We ran rSCAN on LaNiAl (space group P-6m2) and found that its D(E) averaged from about 0.2 eV below to about 0.2 eV above EF is 0.859 states/eV per atom and its Fermi-surface average of vF is 3.875 10⁵ m/s. When hexagonal Nb3Hf3GeSi2 (space group P-62m) is calculated with r2SCAN, the D(E) averaged from about 0.2 eV below to about 0.2 eV above EF is 0.457 states/eV per atom. When tetragonal Nb5Mo4Fe (space group P4/mmm) is calculated with PBEsol+DMFT, the largest paramagnetic-state d-shell local moment at long times is 0.631 μ_B, the largest instantaneous d-shell magnetic moment is 1.889 μ_B and the quasiparticle mass enhancement is 1.286. When tetragonal ReNi5Al (space group P4/mmm) (constrained to the MnNi5Al lattice) is calculated with r2SCAN, the θD from elastic constants is 360.6 K. When MgYPd4SnPb (space group C2/m) (at 10 GPa) is calculated with r2SCAN, the longest center-to-vertex distance in the Pd coordination polyhedron is 3.447 Å and the volume strain εV is -7.226 %. When orthorhombic ordered Sn0.2Si0.8 (space group Imm2) is calculated with GFN1-xTB (tight binding), the volume per atom is 24 A^3/atom. When cubic Ni2O3 (space group Ia-3) is calculated with OFR2, the formation energy per atom is -1.0 eV atom⁻¹. In experiments on Ni2O3 (phase not stated), the formation enthalpy is -489.5 kJ/mol. We ran SevenNet-0 (machine-learned potential) on tetragonal Mg2Ta2Sc (space group I4/mmm) and found that its formation energy per atom is 0.2 eV atom⁻¹. We ran SevenNet-l3i5 (machine-learned potential) on Ru2NiCu2Al5 (space group Cm) and found that its Voigt–Reuss–Hill shear modulus is 47.85 GPa, its E_Hill is 128.2 GPa, its ν (Hill average) is 0.340, its vL (polycrystal) is 5.729 km s⁻¹, its S-wave velocity of the polycrystalline material is 2.821 km s⁻¹ and its θD from elastic constants is 387.2 K. When CoRh4 (space group I4/m) is calculated with HSE06, the formation energy per atom is -0.1 eV atom⁻¹. We ran PBEsol on monoclinic K5AuCl4 (space group C2/m) and found that its harmonic average of the effective mass of holes over crystal directions is 2.011 m₀. When titanite-type CaGe2O5 (space group C2/c) (pressure: 4 GPa) is calculated with GLLB-SC, the CBM effective mass is 0.40 m₀.